DFT results

Compound	Symmetry	Case	Functional	Result	measured
Au5Ag	Cmmm	-1% uniaxial strain along [010]	HSE06 hybrid DFT	density of states within about 0.2 eV of the Fermi level 0.228 states/eV per atom	-
TiGe2	Fddd	on the lattice of TiSi2	DFT (PBEsol)	phonon-limited resistivity at 300 K 9 μΩ cm	unstrained TiGe2 (Fddd): resistivity 20 μΩ cm
Al<sub>2</sub>NP	Pmn2<sub>1</sub>, #31	(001) biaxial strain, ε = +1%	r2SCAN meta-GGA	volume 15 Å³/atom	-
Ga<sub>3</sub>BN<sub>2</sub>P<sub>2</sub>	P-4m2, #115	-	MACE-MPA-0 (machine-learned potential)	volume 14 Å³/atom	-
Al<sub>2</sub>ScN<sub>3</sub>	P-6m2, #187	-0.75% strain applied along the [1-100] axis	AM05	computed band gap 2.3 eV	-
Ca2CrMoO8	I-4m2	-	rMS-RPBEl	hole mass (harmonic mean over directions) 8.394 m_e; energy of mixing from CaCrO4 and CaMoO4 in the I41/amd structure -0.518 meV/atom	-
Al<sub>2</sub>In<sub>3</sub>N<sub>2</sub>P<sub>3</sub>	R3m, #160	-	PET-OMAD-S (machine-learned potential)	bulk modulus 89 GPa	-
Zn<sub>3</sub>GaHf<sub>2</sub>	R-3m, #166	-	PET-OMAD-S (machine-learned potential)	lowest optical phonon at the zone centre (negative if imaginary) 99.88 cm⁻¹	-